formula; space group; case; method; remark; result
YZnAl; No. 194; at the r2SCAN equilibrium geometry; HSE06 + Boltzmann transport with a constant mean free path; the same calculation in r2SCAN missed its lab check; "apparent carrier density from the size of the mean Hall coefficient at 295 K 2.70 ×10²² cm⁻³; Hall mobility at 295 K per nm of mean free path 1.38 cm²/(V s)"
dissociative electron attachment to gas-phase TaH4 yielding H⁻ and TaH3; -; -; r²SCAN-D4//ωB97X-D3(BJ); not checked against measurements; thermochemical threshold energy at 0 K 2.26 eV